Calculated properties

rev-vdW-DF2 gives AlH(CH3)2Cl* on Al/Cu-terminated θ-CuAl2(101) (remark: a bond is so stretched that an adsorbate may be little more than its pieces) a Al-Cl bond length within the adsorbate of 2.45 Å.